DFT results

- NbPtGe (Pnma): r2SCAN electronic density of states near the Fermi level (within about 0.4 eV) 0.552 states/eV per atom
- Mn10FeCo (Cmmm), m/n superlattice, m = 1, n = 1: PBEsol+DMFT highest long-lived on-site d-electron moment in the paramagnetic (PM) phase 0.818 μ_B, instantaneous d-shell moment (maximum over sites) 2.201 μ_B, mass enhancement m*/m 1.920
- PbFCl-type NdSF: PBEsol+U+SOC maximum atom-resolved spin moment 2.808 μ_B, largest single-atom μ_orb (magnitude) 2.249 μ_B
- WBC (P2/c), 2 + 2 superlattice: PBEsol bulk modulus K 360 GPa